Relaxed structures from a DFT study of the reaction Ti(N(CH3)2)2Cl2* + H* → Ti(N(CH3)2)Cl2* + HN(CH3)2* on Si-terminated C54-TiSi2(111) precovered with 13.9 H per nm²

They can include metastable forms and reference structures, such as a clean host or a free molecule. Learned potentials proposed many of the starting structures, and made any amorphous part.

A slab (H19Si48Ti24), relaxed in rev-vdW-DF2 with the first 30 atoms held:
91
Lattice="11.8869 0 0 -3.2621 11.4608 0 0 0 27.5" pbc="T T F"
Si 0.07 2.651 6
Si 6.014 2.651 6
Si 2.945 6.471 6
Si 8.889 6.471 6
Si -0.123 10.292 6
Si 5.82 10.292 6
Si 3.042 1.896 6.934
Si 8.986 1.896 6.934
Si -0.026 5.716 6.934
Si 5.917 5.716 6.934
Si 2.849 9.536 6.934
Si 8.792 9.536 6.934
Ti 5.072 0.384 7.256
Ti 11.016 0.384 7.256
Ti 2.004 4.204 7.256
Ti 7.947 4.204 7.256
Ti -1.065 8.024 7.256
Ti 4.879 8.024 7.256
Ti -0.968 3.448 8.19
Ti 4.975 3.448 8.19
Ti 1.907 7.269 8.19
Ti 7.85 7.269 8.19
Ti -1.162 11.089 8.19
Ti 4.782 11.089 8.19
Si 1.062 1.936 8.512
Si 7.005 1.936 8.512
Si 3.937 5.757 8.512
Si 9.88 5.757 8.512
Si 0.868 9.577 8.512
Si 6.812 9.577 8.512
Si 4.025 1.201 9.437
Si 9.963 1.202 9.437
Si 0.945 5.031 9.406
Si 6.87 5.034 9.418
Si 3.804 8.824 9.41
Si -2.129 8.83 9.459
Si 2.892 3.462 9.68
Si 8.841 3.466 9.729
Si -0.12 7.26 9.737
Si 5.788 7.271 9.695
Si 2.709 11.07 9.717
Si 8.672 11.079 9.702
Si 5.689 10.335 10.524
Si 0.012 2.701 10.669
Si 5.989 2.742 10.69
Si 2.862 6.507 10.655
Si 8.85 6.559 10.688
Si -0.206 10.287 10.679
Ti 1.991 1.105 11.006
Ti 7.901 1.119 10.99
Ti -1.061 4.983 10.975
Ti 1.809 8.782 10.982
Ti 4.865 5.012 11.065
Ti 7.689 8.818 11.054
Ti 10.92 0.415 11.928
Si 3.879 2.711 11.948
Ti 1.889 4.125 11.949
Ti 4.764 8.006 11.896
Ti 4.935 0.389 11.957
Si 9.783 2.655 12.03
Ti 7.914 4.221 12.042
Si 6.787 6.548 11.995
Ti -1.084 8.041 11.954
Si -2.286 10.297 12.038
Si 3.702 10.313 12.147
Si 0.936 6.47 12.206
H 3.16 0.88 12.456
Si 6.097 10.027 12.832
H 4.957 4.909 12.914
Si 1.054 1.836 13.238
Si 6.986 1.816 13.244
H 3.081 3.348 13.243
Si 9.98 5.779 13.231
H 9.043 3.345 13.318
Si 3.57 5.733 13.253
Si 0.978 9.43 13.272
H 0.793 3.405 13.437
H 8.362 5.51 13.438
H 3.818 7.298 13.428
H 5.435 1.468 13.519
H 11.38 1.503 13.462
H 6.788 3.385 13.483
H 9.798 7.333 13.502
H -0.588 9.143 13.521
H 6.658 11.348 13.54
H 0.872 10.993 13.553
H 7.579 1.421 14.564
H 1.601 1.465 14.584
H -1.425 5.303 14.57
H 1.562 9.009 14.585
H 3.759 5.429 14.719
